Computed values

compound & symmetry & system & method & remark & result \\
\hline
Co4Fe3Ni & P-4m2 & - & SOGGA & - & average DOS within approximately ±0.4 eV of the Fermi level 1.076 states/eV per atom; spin polarization around the Fermi energy -41.41 %; highest spin magnetic moment among all atomic sites 2.541 Bohr magnetons \\
Ti3Se & I-4 & (100) surface, 10.1 Å film & HSE06 & - & WF 3.16 eV \\
MnFe8Pt2Pd & Pm & neutral Fe-on-Pt antisite (next to 11 Fe and 1 Mn), 24-atom cell & PBEsol & not the ground state & mean outward relaxation of the nearest neighbours around the defect -0.042 Å; largest displacement magnitude among host-lattice atoms 0.241 Å \\
(110) tetragonal Y4TaN5 surface & I4 & 15.8 Å film & PET-OMat-S (machine-learned potential) & - & E_surf 1.40 J m⁻² \\
(110) tetragonal ordered PdIn0.5Ga0.5 surface & P4/mmm & 6.5 Å film & PBEsol & - & WF 4.68 eV \\
(10-11) hexagonal TiCo6Si6 surface & P6/mmm & 10.9 Å film & PBEsol & - & E_surf 2.40 J m⁻² \\
orthorhombic Nb4AlC2 & Cmcm & - & OFR2 & - & average DOS within approximately ±0.4 eV of the Fermi level 0.430 states/eV per atom \\
monoclinic Ba3Sr3ZrO8 & C2/m & - & LDA & doubtful: it includes the strain energy of another functional's geometry & formation energy referenced to the Fm-3m phases of Sr6ZrO8 and Ba6ZrO8 32.66 meV per atom \\